First-principles data

Task: estimate the PBE+U result for rutile titania (P4<sub>2</sub>/mnm) (remark: doubtful: it includes the strain energy of another functional's geometry).
Answer: relative energy E<sub>rel</sub> (reference: P6422 structure) -48.69 meV/atom

Task: estimate the PBE+D3 result for stishovite (silicon dioxide) (P4<sub>2</sub>/mnm) (remark: doubtful: it includes the strain energy of another functional's geometry).
Answer: relative energy E<sub>rel</sub> (reference: P6422 structure) -28.73 meV/atom

Q: What does optB86b-vdW give for vanadium disilicide (I4/mmm) (remark: doubtful: it includes the strain energy of another functional's geometry)?
A: The relative energy E<sub>rel</sub> (reference: P6422 structure) is 69.75 meV/atom.

Task: estimate the LDA result for tetragonal tungsten silicide (I4/mmm) (remark: doubtful: it includes the strain energy of another functional's geometry).
Answer: relative energy E<sub>rel</sub> (reference: P6422 structure) -67.19 meV/atom

Q: What does PBE give for carbon dioxide (P4<sub>2</sub>/mnm) (remark: doubtful: it includes the strain energy of another functional's geometry)?
A: The relative energy E<sub>rel</sub> (reference: P6422 structure) is 718.3 meV/atom.